Electrons in Bi2O2Se in I4/mmm was studied in HSE06+SOC, where its Seebeck coefficient (1e+18 cm⁻³ doping, 900 K) equals -378 μV/K, its Seebeck coefficient (1e+19 cm⁻³ doping, 900 K) equals -277 μV/K and its Seebeck coefficient (1e+20 cm⁻³ doping, 900 K) equals -142 μV/K. CB electrons in Sr₃Ga₂As₄ in C2/c was studied in r2SCAN+SOC (remark: The undoped crystal's own electrons and holes change the coefficient by 10 μV/K or more up to 10¹⁸ per cm³ at 900 K, and the second set's often at heavier doping and lower temperature too. Those values hang on the gap, and on giving electrons and holes the same relaxation time. r2SCAN usually makes a gap too narrow. HSE06 gives these bands a gap of 1.31 eV), where its Seebeck coefficient (1e+18 cm⁻³ doping, 900 K) equals -648 μV/K, its Seebeck coefficient (1e+19 cm⁻³ doping, 900 K) equals -479 μV/K, its Seebeck coefficient (1e+20 cm⁻³ doping, 900 K) equals -291 μV/K and its Seebeck coefficient (1e+21 cm⁻³ doping, 900 K) equals -136 μV/K. Within r2SCAN+SOC, electrons in La4Te3S4 in C2/m is found to have a Seebeck coefficient (1e+18 cm⁻³ doping, 900 K) of -720 μV/K, a Seebeck coefficient (1e+19 cm⁻³ doping, 900 K) of -521 μV/K, a Seebeck coefficient (1e+20 cm⁻³ doping, 900 K) of -322 μV/K and a Seebeck coefficient (1e+21 cm⁻³ doping, 900 K) of -116 μV/K. Within HSE06+SOC, valence-band holes in CuInTeS in I2₁2₁2₁ is found to have a Seebeck coefficient (1e+18 cm⁻³ doping, 900 K) of 434 μV/K, a Seebeck coefficient (1e+19 cm⁻³ doping, 900 K) of 436 μV/K, a Seebeck coefficient (1e+20 cm⁻³ doping, 900 K) of 262 μV/K and a Seebeck coefficient (1e+21 cm⁻³ doping, 900 K) of 131 μV/K. Within r2SCAN+SOC, holes in Ba3Te2S in P-3m1 is found to have a Seebeck coefficient (1e+18 cm⁻³ doping, 900 K) of 638 μV/K, a Seebeck coefficient (1e+19 cm⁻³ doping, 900 K) of 441 μV/K, a Seebeck coefficient (1e+20 cm⁻³ doping, 900 K) of 256 μV/K and a Seebeck coefficient (1e+21 cm⁻³ doping, 900 K) of 124 μV/K. Holes in wadsleyite (Mg2SiO4) in Imma was studied in r2SCAN+SOC, where its Seebeck coefficient (1e+18 cm⁻³ doping, 900 K) equals 767 μV/K, its Seebeck coefficient (1e+19 cm⁻³ doping, 900 K) equals 569 μV/K, its Seebeck coefficient (1e+20 cm⁻³ doping, 900 K) equals 370 μV/K and its Seebeck coefficient (1e+21 cm⁻³ doping, 900 K) equals 170 μV/K. CB electrons in Mg₂Pt₃O₈ in C2/m was studied in HSE06+SOC, where its Seebeck coefficient (1e+18 cm⁻³ doping, 900 K) equals -778 μV/K, its Seebeck coefficient (1e+19 cm⁻³ doping, 900 K) equals -580 μV/K, its Seebeck coefficient (1e+20 cm⁻³ doping, 900 K) equals -382 μV/K and its Seebeck coefficient (1e+21 cm⁻³ doping, 900 K) equals -183 μV/K. Within HSE06+SOC, electrons in CsIO3 in R3m is found to have a Seebeck coefficient (1e+18 cm⁻³ doping, 900 K) of -590 μV/K, a Seebeck coefficient (1e+19 cm⁻³ doping, 900 K) of -393 μV/K, a Seebeck coefficient (1e+20 cm⁻³ doping, 900 K) of -207 μV/K and a Seebeck coefficient (1e+21 cm⁻³ doping, 900 K) of -92 μV/K.